DFT results

Task: estimate the LAK result for neutral interstitial magnesium (Mg_i) in Mg2OS in Pmmn (vs. pure elements, 32 atoms/cell) (remark: doubtful: it includes the strain energy of another functional's geometry).
Answer: formation energy 6.53 eV

Task: estimate the GGA-PBEsol result for a neutral calcium-on-aluminum antisite (CaAl) (next to 5 Al, 2 Ca and 5 Ni) in Al7Ni5Ca in Imm2 (vs. pure elements, 26 atoms/cell).
Answer: formation energy 2.50 eV

Task: estimate the SOGGA result for a neutral gallium vacancy defect (VGa) (site 1 of 3) in Ga5InP6 in P2 (vs. pure elements, 24 atoms/cell).
Answer: formation energy 4.13 eV

Task: estimate the MS-PBEl result for a neutral rhodium vacancy defect (VRh) in PdRhLaSbAs in P4/nmm (vs. pure elements, 30 atoms/cell) (remark: doubtful: it includes the strain energy of another functional's geometry).
Answer: formation energy 1.65 eV

Q: What does HSE give for a neutral bismuth-on-tellurium antisite (BiTe) in Bi2La3Te in P-3m1 (vs. pure elements, 24 atoms/cell) (remark: doubtful: it includes the strain energy of another functional's geometry)?
A: The formation energy is 0.93 eV.

Q: What does WC give for neutral hydrogen at an interstitial site (H_i) in NiMg5O6 in C2/m (vs. pure elements, 36 atoms/cell) (remark: doubtful: it includes the strain energy of another functional's geometry)?
A: The formation energy is 1.45 eV.

Task: estimate the GGA-PBEsol result for a neutral tellurium vacancy defect (VTe) (4-fold site) in PbY2Te4 in P-1 (vs. pure elements, 35 atoms/cell) (remark: doubtful).
Answer: formation energy 3.08 eV

Q: What does GGA-PBEsol give for a neutral Ga vacancy in MnAu2Ga in Fm-3m (32-atom cell, from the pure elements)?
A: The formation energy is 1.04 eV.